- FrSeO2F in P21/m: hybrid DFT (HSE06) theoretical band-gap energy 5.06 eV
- TiMg6O8 in Fm-3m: hybrid DFT (HSE06) theoretical band-gap energy 5.47 eV